Computed values

SiH3N(CH3)2* dissociation to SiH2N(CH3)2* + H* on the (112) face of Si-terminated tetragonal WSi2 carrying 9.6 CO per nm², periodic surface cell of 1.24 square nanometres by harmonic transition-state theory on rev-vdW-DF2 (remark: this method missed its lab check on clean surfaces' barriers; the layer has a lower arrangement that the search missed; the barrier may be far too high, as the path may not begin at the reactant's lowest pose; the saddle has no imaginary mode on a rigid slab; the surface itself rearranges; counts from the reactant's rearranged layer; the search may have missed a lower arrangement of the layer; may include a further rebuilding of the surface; the layer is metastable; any barrier to entering the layer is left out; may be too fast, as any rise to the separated fragments isn't counted) -> log10 of the reaction probability per collision from the gas (300 °C, if the layer doesn't block it) -6.2
TaF5* → TaF4* + F* on Si-terminated TaSi2(10-12) with 15.7 F nm⁻² preadsorbed, periodic surface cell of 1.53 square nanometres by harmonic transition-state theory on r²SCAN+rVV10//rev-vdW-DF2 (remark: the same calculation in rev-vdW-DF2 missed its lab check on clean surfaces' barriers; the layer has a lower arrangement that the search missed; the surface itself rearranges; counts from the reactant's rearranged layer; the search may have missed a lower arrangement of the layer; may include a further rebuilding of the surface; any barrier to entering the layer is left out; may be too fast, as any rise to the separated fragments isn't counted) -> log10 of the reaction probability per collision from the gas (300 °C, if the layer doesn't block it) -1.7
elementary step SiH3Cl(ads) → SiH2Cl(ads) + H(ads) on PF3-precovered (2.9 nm⁻²) δ-Ni2Si(100) with Ni termination, indexed in the b < a < c setting, periodic surface cell of 1.05 square nanometres by harmonic transition-state theory on rev-vdW-DF2 (remark: this method missed its lab check on clean surfaces' barriers) -> log10 of the reaction probability per collision from the gas (300 °C, if the layer doesn't block it) 0.0
surface step Al(C2H5)3(ads) → Al(C2H5)2(ads) + C2H5(ads) on Al/Co-terminated CoAl(110) with a preadsorbed CH2CHCH2 coverage of 2.2 nm⁻², periodic surface cell of 0.91 square nanometres by harmonic transition-state theory on RPBE//rev-vdW-DF2 (remark: no saddle, as the path falls straight to the products; may be too fast, as any rise to the separated fragments isn't counted) -> log10 of the reaction probability per collision from the gas (300 °C, if the layer doesn't block it) -18.4
reaction Ru(cod)(CO)3* → Ru(CO)3* + cod* on Ru(0001) precovered with 7.5 O per nm², 1.59 nm² cell, cod: 1,5-cyclooctadiene by harmonic transition-state theory on rev-vdW-DF2 (remark: this method missed its lab check on clean surfaces' barriers; the barrier may be far too high, as the path may not begin at the reactant's lowest pose; only an estimate, as no saddle converged; may be too fast, as any rise to the separated fragments isn't counted) -> log10 of the reaction probability per collision from the gas (300 °C, if the layer doesn't block it) 0.0
the reaction CoCp2* → Co(cyclo[CCHCHCHCH])(Cp)* + H* on Co/Si-terminated CoSi(100) precovered with 2.6 N(CH3)2 per nm², 1.56 nm² cell by harmonic transition-state theory on optB88-vdW//rev-vdW-DF2 (remark: the same calculation in rev-vdW-DF2 missed its lab check on clean surfaces' barriers; any barrier to entering the layer is left out; may be too fast, as any rise to the separated fragments isn't counted) -> log10 of the reaction probability per collision from the gas (300 °C, if the layer doesn't block it) -0.1
the reaction Ti(CH3)2Cp2* → Ti(cyclo[CCHCHCHCH])(CH3)2(Cp)* + H* on Si-terminated C54-TiSi2(111) precovered with 8.8 Cl per nm², 1.82 nm² cell by harmonic transition-state theory on rev-vdW-DF2 (remark: this method missed its lab check on clean surfaces' barriers; the barrier may be far too high, as the path may not begin at the reactant's lowest pose; the surface itself rearranges; counts from the reactant's rearranged layer; the top may be too high, as its layer is in a higher form than the reactant's; may include a further rebuilding of the surface; may be too fast, as any rise to the separated fragments isn't counted) -> log10 of the reaction probability per collision from the gas (300 °C, if the layer doesn't block it) -22.4
the reaction CH3CH(CH3)OH* → CH3C(CH3)OH* + H* on Ir(111) precovered with 7.8 Cl per nm², 1.03 nm² cell by harmonic transition-state theory on rev-vdW-DF2 (remark: this method missed its lab check on clean surfaces' barriers; the barrier may be too high, as the path starts above the reactants' lowest state; the search may have missed a lower arrangement of the layer; the barrier may be too low, as DFT didn't follow the whole path; any barrier to entering the layer is left out; may be too fast, as any rise to the separated fragments isn't counted) -> log10 of the reaction probability per collision from the gas (300 °C, if the layer doesn't block it) -5.7
reaction Cu(hfac)(vtms)* → Cu(CF3C(O)CC(CF3)O)(vtms)* + H* on Al-terminated θ-CuAl2(001) precovered with 15.9 Al per nm², 1.83 nm² cell, hfac: hexafluoroacetylacetonate, vtms: vinyltrimethylsilane, SiC5H12 by harmonic transition-state theory on r²SCAN+rVV10//rev-vdW-DF2 (remark: the same calculation in rev-vdW-DF2 missed its lab check on clean surfaces' barriers; the barrier may be far too high, as the path may not begin at the reactant's lowest pose; may be too fast, as any rise to the separated fragments isn't counted) -> log10 of the reaction probability per collision from the gas (300 °C) 0.0
MoO2F2* dissociation to MoOF2* + O* on CO/Mo(110) with 10.7 CO species/nm², periodic surface cell of 1.12 square nanometres by harmonic transition-state theory on optB88-vdW//rev-vdW-DF2 (remark: the same calculation in rev-vdW-DF2 missed its lab check on clean surfaces' barriers; the layer rearranges into a higher form than its reference, and a lower one may exist; any barrier to entering the layer is left out; may be too fast, as any rise to the separated fragments isn't counted) -> log10 of the reaction probability per collision from the gas (300 °C, if the layer doesn't block it) 0.0
the reaction Al(CH3)2Cl* → Al(CH3)2* + Cl* on Al/Ni-terminated NiAl(110) precovered with 8.5 CO per nm², 0.94 nm² cell by harmonic transition-state theory on RPBE//rev-vdW-DF2 (remark: the saddle has no imaginary mode on a rigid slab; any barrier to entering the layer is left out; may be too fast, as any rise to the separated fragments isn't counted) -> log10 of the reaction probability per collision from the gas (300 °C, if the layer doesn't block it) -16.9
reaction NiCp(NO)* → Ni(NO)* + (Cp)* on Ni/Si-terminated NiSi(111) precovered with 2.6 Si per nm², periodic surface cell of 1.16 square nanometres by harmonic transition-state theory on rev-vdW-DF2 (remark: this method missed its lab check on clean surfaces' barriers; the path may rise further; only an estimate, as no saddle converged; may be too fast, as any rise to the separated fragments isn't counted) -> log10 of the reaction probability per collision from the gas (300 °C) 0.0
the reaction HCOOH* → COOH* + H* on Rh(111) precovered with 1.9 (Cp) per nm², 1.57 nm² cell by harmonic transition-state theory on optB88-vdW//rev-vdW-DF2 (remark: the same calculation in rev-vdW-DF2 missed its lab check on clean surfaces' barriers; any barrier to entering the layer is left out) -> log10 of the reaction probability per collision from the gas (300 °C, if the layer doesn't block it) -1.3
reaction Sc(acac)3* → Sc(acac)2* + acac* on Al/Sc-terminated Al3Sc(111) precovered with 1.5 acac per nm², 2.03 nm² cell, acac: acetylacetonate by harmonic transition-state theory on RPBE//rev-vdW-DF2 (remark: the saddle has no imaginary mode on a rigid slab; DFT didn't follow the whole path; may be too fast, as any rise to the separated fragments isn't counted) -> log10 of the reaction probability per collision from the gas (300 °C, if the layer doesn't block it) -29.2
reaction Si3H8* → SiH3SiH2* + SiH3* on Ru/Si-terminated CsCl-type RuSi(110) precovered with 7.2 Cl per nm², periodic surface cell of 0.97 square nanometres by harmonic transition-state theory on optB88-vdW//rev-vdW-DF2 (remark: the same calculation in rev-vdW-DF2 missed its lab check on clean surfaces' barriers; the surface itself rearranges; the layer rearranges into a higher form than its reference, and a lower one may exist; any barrier to entering the layer is left out; only an estimate, as no saddle converged) -> log10 of the reaction probability per collision from the gas (300 °C, if the layer doesn't block it) 0.0
reaction SiH3N(CH3)2* → N(CH3)2* + SiH3* on Si-terminated MnP-type RhSi(011) (axes b < a < c) precovered with 3.8 PF3 per nm², periodic surface cell of 1.58 square nanometres by harmonic transition-state theory on rev-vdW-DF2 (remark: this method missed its lab check on clean surfaces' barriers; the barrier may be far too high, as the path may not begin at the reactant's lowest pose; only an estimate, as no saddle converged; may be too fast, as any rise to the separated fragments isn't counted) -> log10 of the reaction probability per collision from the gas (300 °C, if the layer doesn't block it) -2.4
the reaction Co(CH2CHCH2)(CO)3* → Co(CO)3* + CH2CHCH2* on Si-terminated CoSi2(111) precovered with 2.7 N(CH3)2 per nm², 1.49 nm² cell by harmonic transition-state theory on RPBE//rev-vdW-DF2 (remark: the path may rise further; a lower path may have been missed; only an estimate, as no saddle converged; may be too fast, as any rise to the separated fragments isn't counted) -> log10 of the reaction probability per collision from the gas (300 °C, if the layer doesn't block it) -21.5
SiH2I2* → SiH2I* + I* on the Si-terminated NiSi2(111) surface with 5.2 CH2CHCH2/nm² preadsorbed, periodic surface cell of 1.15 square nanometres by harmonic transition-state theory on r²SCAN+rVV10//rev-vdW-DF2 (remark: the same calculation in rev-vdW-DF2 missed its lab check on clean surfaces' barriers; the layer has a lower arrangement that the search missed; the barrier may be too high, as the path starts above the reactants' lowest state; the surface itself rearranges; the layer rearranges into a higher form than its reference, and a lower one may exist; the search may have missed a lower arrangement of the layer; only an estimate, as no saddle converged) -> log10 of the reaction probability per collision from the gas (300 °C, if the layer doesn't block it) -15.4
reaction H2* → 2 H* on Si-terminated PtSi(011) (axes b < a < c) precovered with 11.4 F per nm², periodic surface cell of 1.58 square nanometres by harmonic transition-state theory on rev-vdW-DF2 (remark: this method missed its lab check on clean surfaces' barriers; the layer has a lower arrangement that the search missed; the surface itself rearranges; counts from the reactant's rearranged layer; the search may have missed a lower arrangement of the layer; may include a further rebuilding of the surface; the layer is metastable) -> log10 of the reaction probability per collision from the gas (300 °C, if the layer doesn't block it) -13.5
SiH3Cl* dissociation to SiH2Cl* + H* on the (112) face of Si-terminated tetragonal MoSi2 carrying 9.7 CO per nm², periodic surface cell of 1.24 square nanometres by harmonic transition-state theory on rev-vdW-DF2 (remark: this method missed its lab check on clean surfaces' barriers; the layer has a lower arrangement that the search missed; the surface itself rearranges; counts from the reactant's rearranged layer; the top may be too high, as its layer is in a higher form than the reactant's; may include a further rebuilding of the surface) -> log10 of the reaction probability per collision from the gas (300 °C, if the layer doesn't block it) -19.1
reaction Ru(acac)2(CO)2* → Ru(acac)2(CO)* + CO* on Al-terminated RuAl(100) precovered with 1.9 acac per nm², 1.61 nm² cell, acac: acetylacetonate by harmonic transition-state theory on RPBE//rev-vdW-DF2 (remark: any barrier to entering the layer is left out; may be too fast, as any rise to the separated fragments isn't counted) -> log10 of the reaction probability per collision from the gas (300 °C, if the layer doesn't block it) -18.3
elementary step Al(C2H5)3* → Al(C2H5)2* + C2H5* on the Al/Rh termination of RhAl(110) in the presence of 15.8 preadsorbed Rh atoms/nm², periodic surface cell of 1.01 square nanometres by harmonic transition-state theory on rev-vdW-DF2 (remark: this method missed its lab check on clean surfaces' barriers; may be too fast, as any rise to the separated fragments isn't counted) -> log10 of the reaction probability per collision from the gas (300 °C) 0.0